AMSET without the carriers' screening of phonons (r2SCAN's bands fitted to HSE06's, with spin-orbit coupling) gives chalcopyrite BeGeAs2 a hole mobility at 600 K (AMSET) of 213 cm2/V·s, a p-type PF_max (AMSET, 600 K) of 47.1 μW/(cm K²), an AMSET-predicted Seebeck coefficient α at n_h = 10¹⁹ cm⁻³ and T = 600 K of 357 uV/K, a maximum p-type thermoelectric figure of merit at 600 K (assumed κ_L) of 1.28, an AMSET hole mobility along the second-best axis at 600 K of 217 cm2/V·s and a polar optical phonon scattering rate of holes in the pure crystal at 600 K of 17.8 per ps.